Computed values

With hybrid DFT (HSE06), we obtain for a C dopant on an O site next to a C dopant on an O site (C_O–C_O) in monoclinic HfO₂ (charge +1, spin 1/2, on the O site with 3 Hf at a mean 2.08 Å and the O site with 3 Hf at a mean 2.08 Å, about C1 symmetry, nucleus: C with 1 C at 1.30 Å and 3 Hf at 2.22 to 2.67 Å, part of the defect, 1.3 Å from the atom with the most spin) a ¹³C isotropic hyperfine parameter a_iso of 6.93 MHz, a dipolar part of the ¹³C hyperfine interaction, (A∥ − A_iso)/2 of 24.3 MHz, a Voronoi spin population of the atom of 0.262 electrons, an atomic s spin population ρs (PAW sphere) of 0.005 electrons and an atomic p spin population ρp (PAW sphere) of 0.115 electrons. With DFT (r2SCAN), we obtain for Cl diffusion in bulk Cu (remark: this method missed its lab check) a relative energy of substitutional Cl, referenced to the most stable Cl state there of 0.00 eV and a ΔE(Cl_Cu–V_Cu) vs. the lowest-energy Cl configuration there of 0.28 eV. Calculations on single Ir atom on free-standing ML 1T-ZrS₂ with a top-bottom S vacancy pair at the shortest possible separation (transition state for permeation through the layer) with r²SCAN+rVV10 (remark: the spin state depends on the k-mesh) yield a Hirshfeld-partitioned spin magnetization on Ir of 0.00 μ_B and a M_tot of 1 μ_B. Calculations on the aqueous half-reaction [Cu(CHN4)(H2O)4]⁺ + e⁻ ⇌ [Cu(CHN4)(H2O)2] + 2 H2O (ligand, in any protonation state: tetrazolate) with ωB97M-V/SMD//B3LYP-D4 with 12 explicit outer waters (remark: the method's mean absolute error on like measurements is 0.19 V) yield a standard potential E° vs. SHE of 0.25 V. With PW6B95-D3(BJ)//ωB97X-D3(BJ), we obtain for the formation of atomic Cu and SiCl₄ from CuCl and SiCl₃ by gas-phase abstraction (remark: the same calculation in ωB97M-V missed its lab check on activation energies) a 298 K activation enthalpy for the doublet channel measured from the separated-reactant asymptote of -68.8 kJ mol⁻¹. With LAK, we obtain for YIr₄B₄ [P4₂/n] (after r2SCAN structural relaxation) a ballistic conductance per unit area across the (001) plane of 0.376 ×10¹⁵ S/m², a ballistic conductance per unit area across the (100) plane of 0.163 ×10¹⁵ S/m², a ballistic conductance per unit area across the (110) plane of 0.168 ×10¹⁵ S/m², a ballistic conductance per unit area across the (101) plane of 0.342 ×10¹⁵ S/m² and a ballistic conductance per unit area across the (111) plane of 0.317 ×10¹⁵ S/m². Calculations on [Hg(C₃H₄N₂)(OH)(H₂O)₂]⁺ dissolved in water (seesaw, singlet, ligand bound by 1 ring N, protonated at ring N; ligand, in any protonation state: pyrazole) with B3LYP-D4/C-PCM with 12 explicit outer waters (remark: a structure keeps a stray imaginary mode) yield an average Hg–N(ring) bond length of 2.074 angstrom, a mean bond length ⟨Hg–OH⟩ of 2.013 angstrom, a mean Hg–O(water) bond distance of 2.741 angstrom, a number of H-bonds donated by the solute to the outer waters of 5 and a count of accepted hydrogen bonds from outer-sphere water of 2. Calculations on Sr adatom on a free-standing h-BN monolayer with a 21.8° 5-7 grain boundary with B-B bonds with HSE06+rVV10 on r²SCAN+rVV10 geometries (remark: not checked against measurements; assumes that the spin changes freely) yield an out-of-plane diffusion barrier across the sheet from the top side, from the landing site of 6.90 eV and a through-sheet diffusion barrier from below, starting at the landing site of 6.90 eV. With harmonic transition-state theory on rev-vdW-DF2, we obtain for CHC(a) → CH(a) + C(a), CoSi₂(111), Si termination (remark: this method missed its lab check on barriers; the surface itself rearranges) a common logarithm of the rate constant of the back reaction in s⁻¹ per site, at 300 °C and unit coverages of 9.9. With DFT (r2SCAN), we obtain for an O atom (bonded to 2 Ga and 1 Zn; 2.84 Å from the defect) at an O vacancy holding two H (charge 0; as two H on metals; the missing O was bonded to 3 Ga; nearest metals Ga at 1.6 Å, Ga at 2.0 Å, Ga at 2.1 Å, Ga at 3.5 Å and Ga at 3.5 Å) in a-GaZnO (Ga:Zn = 5:1) (remark: such values missed their lab check; a learned potential made the glass) a ¹⁷O quadrupolar coupling constant C_Q of 4.12 MHz and a quadrupolar asymmetry of 0.36. With optB88-vdW//rev-vdW-DF2, we obtain for the reaction CN* → C* + N* on Hf/N-terminated HfN(100) (remark: the same calculation in rev-vdW-DF2 missed its lab check; the program warned about an electronic state; a much lower path may exist) a reaction barrier measured from the adsorbed reactant of 3.46 eV. Calculations on anatase TiO2 with 1 Zr for Ti in 8 formula units ((101) film at +2% biaxial strain, space group P1, the ideal anatase cell's axes) with DFT (PBEsol) (remark: not checked against measurements; includes local shifts around the defects) yield an average polar shift of Ti in the a direction of 0.004 angstrom, an avg. Ti polar shift ∥ b of 0.014 angstrom and a polar displacement parallel to c averaged over titanium sites of 0.002 angstrom.